Simulation summary

When an Al_Hf center in monoclinic HfO2 (charge state -1) is calculated with r2SCAN, the nearest-neighbor Al–O distance is 1.85 Å, the Al–O stretching force constant for the nearest O atom is 5.9 eV/Å², the Al–O distance to the 2nd nearest O atom is 1.93 Å, the Al–O stretching force constant for the 2nd nearest O atom is 2.5 eV/Å², the 3rd shortest Al–O interatomic distance is 1.95 Å and the spring constant for stretching between aluminum and the 3rd closest oxygen atom is 1.1 eV/Å². When cleavage of hydrogen from surface-bound SiH3, with SiH2 and H both staying adsorbed, on tetragonal WSi2(112) terminated by silicon is calculated with harmonic transition-state theory on r2SCAN+rVV10//rev-vdW-DF2 (remark: the same calculation in rev-vdW-DF2 missed its lab check on barriers; no saddle, as the path falls straight to the products), the log10(k_1/s⁻¹), forward step, T = 200 °C is 9.8, the log10(k_1/s⁻¹), forward step, T = 300 °C is 10.0, the log10(k_1/s⁻¹), forward step, T = 400 °C is 10.2 and the log10 of the reverse rate coefficient in s⁻¹ per surface site at 300 °C, for unit coverages of the reacting species is 6.0. When an O atom (bonded to 3 In and 1 Zn; 3.35 Å from the defect) at an O vacancy (charge 0; the missing O was bonded to 2 In and 2 Ga; nearest metals Ga at 1.5 Å, Ga at 1.7 Å, In at 2.3 Å, In at 2.4 Å and Ga at 3.4 Å) in amorphous In-Ga-Zn oxide (In:Ga:Zn = 4:1:1) is calculated with LAK on r2SCAN geometries (remark: such values missed their lab check; a learned potential made the glass; the structure isn't a minimum in HSE06), the NQCC C_Q for ¹⁷O is -2.22 MHz. When adsorbed N2 on amorphous InGaZnO4 at an OH coverage of 6.9 groups per nm² (molecular adsorption, coverage 0.86 nm⁻²) is calculated with r2SCAN+rVV10 (remark: one small patch, and a learned potential made the glass; the surface is metastable, as it has a lower form), the closest H···N hydrogen-bonding contact, surface O-H as donor is 2.12 Å and the maximum adsorption-induced N–N bond length change is 0.000 Å. We ran LDA on AlN (wurtzite), Ca content 16.7% and V content 8.33% of cation sites (fully relaxed, single Al36Ca8V4N48 SQS) and found that its ε_⊥^S (static, E ⊥ c) is 10.79 and its c-axis static dielectric constant, strain-clamped is 12.57. When a C atom (bonded to 3 Si at 1.99 to 2.00 Å; 0.0 Å from the defect's centre; 0.4 Å into the amorphous SiO2 from the interface at the Si face (0001) of 4H-SiC) at a C dangling bond (backed by three Si, a C adatom over a second-layer C) (charge 0; spin moment 1 μB; 0.4 Å into the amorphous SiO2 from the interface at the Si face (0001) of 4H-SiC) in a stack of SiO2 on the {0001} faces of 4H-SiC (structural model 2) is calculated with HSE06 ΔSCF (remark: atoms' shifts narrowly missed their lab check; one small model of the interface; the mean of any spin-split line), the E_B(C 1s, with defect) − E_B(C 1s, same atom without defect) is 0.14 eV. When Sc segregated at the Σ9 (221)[1-10] symmetric tilt grain boundary in fcc Cu (substitutional at a Cu site 1.6 Å from the GB plane, one solute per 0.77 nm²) is calculated with r2SCAN (remark: this method missed its lab check), the E_seg relative to a substitutional site in bulk Cu (negative if bound) is -0.28 eV. When gaseous Rh(EtCp)2⁻ (triplet, anion of: bis(ethylcyclopentadienyl)rhodium) is calculated with B2GP-PLYP-D3(BJ)//ωB97X-D3(BJ) (remark: a ground state's spin is unsure), the electronic energy of the singlet state with respect to the triplet state is -0.27 eV. When the Ge atom at the [1-210]-axis symmetric tilt grain boundary on the (10-11) plane of hcp Ru (1 solute atom per 0.66 nm²) is calculated with r2SCAN (remark: only its sign was checked against measurements), the ΔW_sep per solute atom (Rice-Wang), as-cleaved solute site, negative for embrittlement is -1.27 eV and the Δ(2γ_int), solute left at its as-cleaved site is -0.31 J/m^2. When rutile-structured TiO2 with 1 magnesium substituted for titanium and 1 missing oxygen atom per 8 formula units (MoO2-clamped (110) epitaxial film, most stable arrangement identified, space group P1, ideal rutile axis convention with a ≤ b, fixed-strain monodomain values at 0 K) is calculated with PBEsol (remark: the same calculation in r2SCAN+rVV10 missed its lab check; for one orientation of the dopants; the cell is polar, so this may be a frozen ferroelectric's response; undoped rutile TiO2 comes out much too soft), the mean static dielectric constant ε_0 is 45.7, the out-of-plane static dielectric constant is 39.4, the ε_a(0) is 38.8, the static dielectric tensor component ε_bb is 39.4 and the c-axis static κ is 58.9. When a Vac_Ni center in Ni2Al3 in P-3m1 is calculated with r2SCAN + dilute-defect thermodynamics (remark: this method missed its lab check on diffusion in compounds), the effective formation energy at 300 °C in the stoichiometric crystal is 0.82 eV, the apparent activation energy of defect formation at 300 °C for a 0.2 at.% Al excess is 0.48 eV and the apparent activation energy of defect formation at 300 °C for a 0.2 at.% Ni excess is 1.39 eV. When HfCl4 adsorbed on a full inhibitor layer of (dimethylamino)trimethylsilane (bound by SiMe3(NMe2) → SiC5H14N* + ½ H2; 2.0 per nm²), less one molecule per cell, on bare Co(0001) (1.47 nm² cell, gas at 10 Pa) is calculated with transition-state theory on optB88-vdW//r2SCAN+rVV10 (remark: not checked against measurements; with estimated vibrations), the log10 of the equilibrium fractional coverage by the intact molecule at 250 °C, ignoring reactions is 0.0. When one CO2 molecule in a-SiO2 with OH:Si = 1:6 (Si36O75H6 cell) (min.-energy site, 1 cell, d(center–nearest atom) = 3.02 Å in pristine glass, min. contact d(O···O) = 2.83 Å) is calculated with rev-vdW-DF2 on r2SCAN+rVV10 geometries (remark: not checked against measurements; the glass is a bond-switching model), the gas insertion energy E_ins (w.r.t. the free gas, negative for binding) is -0.31 eV. We ran rev-vdW-DF2 on the elementary step MoO2Br2* → MoO2Br* + Br* on H-covered Mo(110) with 5.3 preadsorbed H atoms per nm² (supercell area of 1.12 nm²) (remark: this method missed its lab check on clean surfaces' barriers) and found that its transition-state level on the energy profile, with the gas-phase reactant as zero is -4.90 eV and its transition-state energy relative to that on the clean surface, both referenced to the gas phase is 0.28 eV. When Y- and Ta-codoped o-ZrO2 (Pca2₁), Y at 12.5% and Ta at 12.5% of the cation sublattice (fully relaxed, single Zr24Y4Ta4O64 SQS) is calculated with r2SCAN+rVV10, the volume per cation is 34.14 Å³ and the ⟨δ_polar⟩ of the anions from fluorite sites is 0.283 Å. We ran harmonic transition-state theory on RPBE//rev-vdW-DF2 on the reaction Ni(acac)2* → Ni(CH3C(O)CC(CH3)O)(acac)* + H* on Al/Ni-terminated NiAl(110) precovered with 1.2 acac per nm² (1.64 nm² cell, acac: acetylacetonate) (remark: any barrier to entering the layer is left out; may be too fast, as any rise to the separated fragments isn't counted) and found that its common logarithm of the reaction probability per surface collision from the gas phase at 300 °C, layer blocking not included is -29.9. We ran PBE0-D3(BJ)//ωB97X-D3(BJ) on the dissociation of RuH2(PF3)2 into RuH(PF3)2 and H in the gas phase (remark: not checked against measurements) and found that its 0 K bond dissociation energy is 2.86 eV. We ran r2SCAN+rVV10//rev-vdW-DF2 on gaseous Nb2Br10 in the saturated vapor over solid Nb2Br10 (crystalline molecular solid, P-1 symmetry, primitive-cell Z = 1) (remark: the same calculation in rev-vdW-DF2 missed its lab check on differences between like compounds; melting and decomposition are ignored) and found that its vapor mole fraction y_i at P_sat = 1 Torr is 7.6e-06. We ran r2SCAN on a-Ga-Zn-O (Ga:Zn = 1:2) containing an H_i defect (charge +1, hydroxyl O bonded to Zn at 1.91 and 1.96 Å, next O at 1.71 Å from H) (remark: a learned potential made the glass; this method's wavenumbers just missed their lab check) and found that its harmonic vibrational frequency of the O-H stretch is 3314 cm^-1, its d_O-H is 0.984 Å and its net Bader charge of H is 0.60 e. When the reaction CH3CH2CH2CH2* → CH3CH2CH2CH* + H* on Rh(111) is calculated with r2SCAN+rVV10//rev-vdW-DF2 (remark: not checked against measurements; the slab's lower magnetic state isn't used), the ΔE_r (each adsorbed species calculated separately) is -0.37 eV. When gaseous Os(OH)⁺ (quintet, cation of: hydroxoosmium) is calculated with ωB97X-D3(BJ), the Hirshfeld charge on Os is 0.93 e, the hydroxo ligand Hirshfeld charge q(OH) is 0.07 e, the integrated spin density on the Os atom (Hirshfeld partitioning) is 3.65 and the Hirshfeld spin population on the hydroxo ligand is 0.35. When Ti(N(CH3)2)4 adsorbed on Si-terminated TiSi(210) (axes b < c < a) is calculated with r2SCAN+rVV10//rev-vdW-DF2 (remark: the same calculation in rev-vdW-DF2 missed its lab check on binding energies; some starts fell apart, so it may be short-lived), the harmonic Gibbs free energy of adsorption at 10 Pa and 200 °C is -0.25 eV, the harmonic Gibbs free energy of adsorption at 10 Pa and 300 °C is 0.11 eV and the harmonic Gibbs free energy of adsorption at 10 Pa and 400 °C is 0.47 eV. When a Zn atom (bonded to 4 O at 1.92 to 2.01 Å) in amorphous In-Ga-Zn oxide (In:Ga:Zn = 5:1:6) (defect-free, quenched sample 1) is calculated with r2SCAN with semicore states (remark: such values missed their lab check; a learned potential made the glass), the ⁶⁷Zn quadrupolar coupling constant C_Q is 18.1 MHz. When one HF molecule in organosilica glass (SiCOH) with Si:CH3 = 3:2 (model composition Si27C18O45H54) is calculated with transition-state theory on r2SCAN on r2SCAN+rVV10 geometries (remark: not checked against measurements; the glass is a bond-switching model; may hold only below about 10^3 Pa; uncertain by an order of magnitude or more; a real film may be far more permeable; in some cells what the saddle joins is unconfirmed, or a lower path may be missing, or the top is approximate, as no saddle converged, or the gas only turns or shifts at the saddle, or one of the path's saddles is unconfirmed, so the barrier may be too low), the log₁₀[P/(mol m⁻¹ s⁻¹ Pa⁻¹)] for the dilute gas at 25 °C, 5-cell median is -12.0.